DFT results

When the cleavage of the Si–Ge bond by HF in water for the SiH2(GeH3)-GeH3 cluster model of SiGe (2 extra explicit H2O, [etchant] = 1 M, associative pathway) is calculated with ωB97M-V/SMD//B3LYP-D4 (remark: this method missed its lab check; ωB97M-V's barriers for Ge and SiGe are far above those from measured etch rates), the gas-phase electronic component of the free-energy barrier at 25 °C is 107.1 kJ/mol, the continuum solvation term of the activation Gibbs energy ΔG‡ at 25 °C is -55.5 kJ/mol, the zero-point energy contribution to the Gibbs free energy of activation at 25 °C is 4.2 kJ/mol, the ΔH_therm contribution to ΔG‡(25 °C) is -0.5 kJ/mol and the −TΔS‡ at 25 °C is 50.1 kJ/mol.

We ran ωB97M-V/SMD//B3LYP-D4 on the aqueous cleavage of the Ge-N bond of Ge(OH)3-NHGeH3 (a cluster model of germanium oxynitride) by H2O2 (keeping its O-O bond) (3 extra explicit H2O, [etchant] = 1 M, associative pathway) (remark: this method missed its lab check) and found that its gas-phase electronic component of the free-energy barrier at 25 °C is 69.5 kJ/mol, its continuum solvation term of the activation Gibbs energy ΔG‡ at 25 °C is -7.1 kJ/mol, its zero-point energy contribution to the Gibbs free energy of activation at 25 °C is -15.8 kJ/mol, its ΔH_therm contribution to ΔG‡(25 °C) is -4.3 kJ/mol and its −TΔS‡ at 25 °C is 11.0 kJ/mol.

When the aqueous cleavage of the Ga-O bond of Ga(OH)2(H2O)-OZn(OH)(H2O)2 (a cluster model of an oxide of In, Ga, Zn or Sn, such as IGZO or ITO) by acid hydrolysis with H3O⁺ (microsolvated by 3 additional H2O, c(etchant) = 1 mol/L, bond hydrolysis) is calculated with ωB97M-V/SMD//B3LYP-D4 (remark: this method missed its lab check; the metal has fewer neighbors than in many solids, so may react far more easily than its film; the metal may hold too few waters; ωB97M-V's barriers on metals are below measured ones; forms with a further bridge, which can be much lower, were left out), the gas-phase electronic component of the free-energy barrier at 25 °C is 40.8 kJ/mol, the continuum solvation term of the activation Gibbs energy ΔG‡ at 25 °C is 27.4 kJ/mol, the zero-point energy contribution to the Gibbs free energy of activation at 25 °C is -3.9 kJ/mol, the ΔH_therm contribution to ΔG‡(25 °C) is -2.0 kJ/mol and the −TΔS‡ at 25 °C is 4.2 kJ/mol.

We ran ωB97M-V/SMD//B3LYP-D4 on the oxidation by aqueous H2O2 plus HCl of the Si-Si back bond of SiH-Si at a corner of an H-capped Si10 cluster ((111) model) (3 extra explicit H2O, preassociated etchant at 1 mol/L, concerted oxidation) (remark: this method missed its lab check) and found that its gas-phase electronic component of the free-energy barrier at 25 °C is 113.1 kJ/mol, its continuum solvation term of the activation Gibbs energy ΔG‡ at 25 °C is -36.9 kJ/mol, its zero-point energy contribution to the Gibbs free energy of activation at 25 °C is -0.5 kJ/mol, its ΔH_therm contribution to ΔG‡(25 °C) is 0.3 kJ/mol and its −TΔS‡ at 25 °C is 55.4 kJ/mol.

When Al–N bond cleavage in AlCl2(H2O)-NHAl(OH)2(H2O) (a cluster model of AlN) by F⁻ in aqueous solution (extra explicit waters: 3, etchant: 1 M, path: new group binds to the metal first) is calculated with ωB97M-V/SMD//B3LYP-D4 (remark: this method missed its lab check; the metal has fewer neighbors than in many solids, so may react far more easily than its film; the metal may hold too few waters; ωB97M-V's barriers on metals are below measured ones; forms with a further bridge, which can be much lower, were left out), the gas-phase electronic component of the free-energy barrier at 25 °C is -10.0 kJ/mol, the continuum solvation term of the activation Gibbs energy ΔG‡ at 25 °C is 82.5 kJ/mol, the zero-point energy contribution to the Gibbs free energy of activation at 25 °C is -10.5 kJ/mol, the ΔH_therm contribution to ΔG‡(25 °C) is 1.3 kJ/mol and the −TΔS‡ at 25 °C is -5.3 kJ/mol.

When the aqueous oxidation of the Si-Si bond of SiH2-SiH2 in the ring SiH2(SiH2)5 (a cluster model of amorphous silicon) by peracetic acid (one-step oxidation pathway at c_etchant = 1 M, model with 3 additional explicit H₂O) is calculated with ωB97M-V/SMD//B3LYP-D4 (remark: this method missed its lab check), the gas-phase electronic component of the free-energy barrier at 25 °C is 114.3 kJ/mol, the continuum solvation term of the activation Gibbs energy ΔG‡ at 25 °C is -48.1 kJ/mol, the zero-point energy contribution to the Gibbs free energy of activation at 25 °C is -2.5 kJ/mol, the ΔH_therm contribution to ΔG‡(25 °C) is 0.3 kJ/mol and the −TΔS‡ at 25 °C is 53.4 kJ/mol.

When the aqueous cleavage of the Hf-N bond of Hf(NH2)3-NHHf(NH2)3 (a cluster model of a nitrogen-rich nitride of Hf) by H3PO4 (3 further explicit waters, etchant at 1 mol/L, a path on which the metal first binds the new group) is calculated with ωB97M-V/SMD//B3LYP-D4 (remark: this method missed its lab check; the metal has fewer neighbors than in many solids, so may react far more easily than its film; the metal may hold too few waters; ωB97M-V's barriers on metals are below measured ones; forms with a further bridge, which can be much lower, were left out), the gas-phase electronic component of the free-energy barrier at 25 °C is 63.0 kJ/mol, the continuum solvation term of the activation Gibbs energy ΔG‡ at 25 °C is 17.7 kJ/mol, the zero-point energy contribution to the Gibbs free energy of activation at 25 °C is -8.7 kJ/mol, the ΔH_therm contribution to ΔG‡(25 °C) is -3.0 kJ/mol and the −TΔS‡ at 25 °C is 7.6 kJ/mol.

When the oxidation of the Si-Si bond in the silicon cluster model Si(SiH3)2(OH)-SiH3 by H2O2 in aqueous solution (with 4 extra water molecules treated explicitly, 1 mol L⁻¹ etchant, oxidation via a multistep mechanism) is calculated with ωB97M-V/SMD//B3LYP-D4 (remark: this method missed its lab check), the gas-phase electronic component of the free-energy barrier at 25 °C is 36.8 kJ/mol, the continuum solvation term of the activation Gibbs energy ΔG‡ at 25 °C is -4.0 kJ/mol, the zero-point energy contribution to the Gibbs free energy of activation at 25 °C is 1.8 kJ/mol, the ΔH_therm contribution to ΔG‡(25 °C) is -2.9 kJ/mol and the −TΔS‡ at 25 °C is 60.3 kJ/mol.